Simulation summary

Task: estimate the optB88-vdW//rev-vdW-DF2 result for Mo((CH3)3CN)2Cl adsorbed on Mo(110) (remark: the same calculation in rev-vdW-DF2 missed its lab check; some starts fell apart, so it may be short-lived).
Answer: formation energy (against Mo(s), CH4(g), NH3(g), HCl(g) and H2(g)) 1.51 eV

Q: What does LAK on r2SCAN geometries give for an O atom (bonded to 3 In; 2.96 Å from the defect) at an O vacancy (charge +2; the missing O was bonded to 3 In; nearest metals In at 2.3 Å, In at 2.3 Å, In at 2.5 Å, In at 3.1 Å and In at 3.2 Å) in amorphous In-Ga-Zn oxide (In:Ga:Zn = 10:1:1) (remark: such values missed their lab check; a learned potential made the glass)?
A: The quadrupole coupling C_Q of ¹⁷O is 4.07 MHz.